Computed values

Calculations on HfN4Zr3 in Pm-3m with PET-OMAD-S (machine-learned potential) yield a ΔE_f of -1.97 eV/atom.
With PBEsol, we obtain for Ru4ScZr3 in Im-3m a crystal density of 9.027 g/cm3, a nearest-neighbor distance averaged over all atoms of 2.785 Å, a lattice parameter a of 6.431 Å, an average distance d_avg from Zr to the 8 nearest atoms of 2.785 Å and an average distance d_avg from Sc to the 8 nearest atoms of 2.785 Å.
Calculations on LaPb2Sn in P4/mmm with WC yield a K_0 of 57 GPa.
Calculations on D022 Al3V in I4/mmm with PET-OMAD-S (machine-learned potential) yield a K_0 of 115 GPa.
When unstrained CaS (NaCl type, Fm-3m) is measured, the smallest direct gap is 5.34 eV (single crystal, 2 K, direct gap at X point). Calculations on rock-salt CaS (+2.4% (001) biaxial strain) with PBE yield a calculated smallest valence-to-conduction band gap at the same k-point of 3.127 eV.
Calculations on GaBO3 in R-3c (on the lattice of InBO3) with PBE0@PBE yield a calculated energy gap of 4.33 eV.
With r²SCAN, we obtain for AlBN2 in R3m (+1% strain applied along the [0001] axis) a calculated energy gap of 3.72 eV.
Calculations on CoNi3Si8 in Pm-3m with PBEsol yield a K_0 of 166 GPa.